Computed values

Task: estimate the DFT (r2SCAN) result for hexagonal AgH (space group P6_3/mmc, No. 194).
Answer: volume 10.4 Å^3/atom

Task: estimate the SCAN result for NbZr3Ga2 (space group Fmm2) (remark: doubtful: it includes the strain energy of another functional's geometry).
Answer: formation enthalpy -0.51 eV per atom

Q: What does HISS give for tetragonal YRe2Ga2C (space group P4/mmm, No. 123) (in the YMn2Ga2C lattice)?
A: The theoretical band gap is 0.00 eV.

Task: estimate the hybrid DFT (HSE06) result for Hf2ZrC2 (space group R-3m).
Answer: lowest optical phonon frequency at Γ (imaginary shown as negative) 81.48 1/cm

Q: What does CAM-B3LYP give for monoclinic Sn3Ge3S3Te2Se (space group Cm, No. 8) (remark: doubtful: it includes the strain energy of another functional's geometry)?
A: The ΔE_mix vs. R3m SnGeSTe and R3m SnGeSSe is 0.252 meV atom⁻¹.

Q: What does DFT (r2SCAN) give for YLu3S8 (space group P1)?
A: The static dielectric constant ε_0 is 11.3.

Q: What does hybrid DFT (HSE06) give for B3 AlSb (-1% equibiaxial strain in (111))?
A: The theoretical smallest direct gap is 2.257 eV.
Experiment gives unstrained AlSb (F-43m) a smallest direct gap of 2.22 eV (300 K).

Q: What does PET-OMAD-S+D3(BJ) (machine-learned potential) give for rhombohedral ZnSb2Se (space group R3m, No. 160)?
A: The second-order elastic constant C44 is 15.10 GPa and the Poisson's ratio (Voigt–Reuss–Hill average) is 0.306.

Task: estimate the DFT (PBEsol) result for tetragonal VPd2Au (space group P4/mmm, No. 123).
Answer: density of states N(E) averaged over approximately E_F ± 0.2 eV 0.918 states/eV per atom, avg. Fermi velocity v_F 3.794 10⁵ m/s, arithmetic mean of the Voigt and Reuss shear moduli 66.50 GPa, E_VRH 179.6 GPa, second-order elastic constant C11 327.7 GPa and second-order elastic constant C12 119.4 GPa

Task: estimate the PET-MAD-S 1.6 (machine-learned potential) result for KCdCl2Br (space group P4/mmm).
Answer: volume 29.6 Å^3/atom

Task: estimate the DFT (r2SCAN) result for orthorhombic BaNi2Si (space group Pmmn, No. 59).
Answer: density of states N(E) averaged over approximately E_F ± 0.2 eV 0.443 states/eV per atom

Q: What does HSE06+D3 give for trigonal Hf2SnSe6 (space group P-3m1, No. 164)?
A: The a-axis lattice constant is 3.764 Å, the lattice parameter c is 19.04 Å, the mass per unit volume is 6.751 g cm⁻³, the ⟨d_NN⟩ is 2.672 Å, the shortest Hf–X distance (X in the first shell) is 2.665 Å and the maximum distance from Hf to its first-shell neighbors is 2.666 Å.

Q: What does r²SCAN+rVV10 give for tetragonal MgLaRu2Ge2 (space group P4mm, No. 99)?
A: The density of states N(E) averaged over approximately E_F ± 0.2 eV is 0.376 states/eV per atom.

Task: estimate the DD-r²SCANH result for Pb2Sn2Se2STe (space group Cm) (+2% biaxial strain in the (001) plane).
Answer: theoretical band gap 0.58 eV

Q: What does DFT (LDA) give for monoclinic TaPt2Se5Te (space group Cm, No. 8) (remark: doubtful: it includes the strain energy of another functional's geometry)?
A: The formation enthalpy is -0.43 eV per atom.

Task: estimate the DFT (r2SCAN) result for orthorhombic La2HfZrGe2 (space group Immm, No. 71) (remark: without LO-TO splitting).
Answer: highest Γ-point phonon frequency 189 1/cm

Q: What does DFT (PBEsol) give for orthorhombic SnCSi (space group Imm2, No. 44) (+2.4% equibiaxial strain in (001))?
A: The volume is 17.4 Å^3/atom.

Task: estimate the hybrid DFT (HSE06) result for tetragonal IrIn6 (space group P4/mmm, No. 123) (4 GPa) (remark: without LO-TO splitting).
Answer: highest Γ-point phonon frequency 176 1/cm

Q: What does DFT (PBEsol) give for orthorhombic MgCd3SeS3 (space group Amm2, No. 38)?
A: The formation enthalpy is -0.79 eV per atom.

Q: What does DFT (PBEsol) give for orthorhombic ordered BaS0.2Se0.8 (space group Immm, No. 71) (ε_[010] = +0.8%, uniaxial)?
A: The volume is 34.6 Å^3/atom.

Task: estimate the hybrid DFT (HSE06) result for tetragonal CuGa3As2Te2 (space group P-4m2, No. 115).
Answer: theoretical smallest direct gap 0.953 eV

Q: What does DFT (LDA) give for trigonal Hf2ZrCN2 (space group P3m1, No. 156) (ε_[11-20] = +3%, uniaxial)?
A: The density of states N(E) averaged over approximately E_F ± 0.2 eV is 0.275 states/eV per atom.

Q: What does WC+SOC give for NbS (space group P-6m2) (-2% biaxial strain in the (10-10) plane)?
A: The density of states N(E) averaged over approximately E_F ± 0.2 eV is 0.604 states/eV per atom and the avg. Fermi velocity v_F is 5.693 10⁵ m/s.

Q: What does DFT (r2SCAN) give for cubic Mg6Al2N (space group Fm-3m, No. 225) (in the Mg6In2N lattice)?
A: The lowest optical phonon frequency at Γ (imaginary shown as negative) is 106.0 1/cm.

Q: What does SCAN give for rhombohedral K4CdBi2 (space group R-3m, No. 166) (remark: doubtful)?
A: The directionally averaged hole effective mass (harmonic mean) is 1.343 m₀.

Task: estimate the optB86b-vdW result for rhombohedral Cd2Mg2SeTe3 (space group R3m, No. 160).
Answer: theoretical smallest direct gap 0.742 eV

Task: estimate the r²SCAN+rVV10+SOC result for tetragonal Y2AuIn (space group P4/mmm, No. 123).
Answer: formation enthalpy -0.80 eV per atom

Q: What does optPBE-vdW give for trigonal AlB2N3 (space group P3m1, No. 156) (ε_[11-20] = +0.5%, uniaxial)?
A: The theoretical smallest direct gap is 4.409 eV.

Task: estimate the DFT (PBEsol) result for tetragonal NaLiBaSnO4 (space group I-4, No. 82).
Answer: static dielectric constant ε_0 10.9

Q: What does DFT (PBEsol) give for Fr2PbCl4 (space group I4/mmm) (remark: without LO-TO splitting)?
A: The highest Γ-point phonon frequency is 195 1/cm.

Task: estimate the DFT (PBEsol) result for hexagonal BaAg2Sn3 (space group P6/mmm, No. 191).
Answer: B_0 56 GPa

Task: estimate the PET-OMat-S (machine-learned potential) result for trigonal SrBe2P2 (space group P-3m1, No. 164).
Answer: B_0 72 GPa